1. dissociation of adsorbed CH3CH2OH into adsorbed CH3CH2O and H on CH2CHCH2-precovered Ir(111) (2.9 CH2CHCH2 per nm²), slab cell with a surface area of 1.03 nm²: rev-vdW-DF2 (remark: not checked against measurements; the layer rearranges into a higher form than its reference, and a lower one may exist) reaction energy E_rxn, non-interacting separate adsorbates -0.05 eV